Calculated properties

YAsO3 (R3m, no. 160) / DFT (PBEsol) / εs 7.5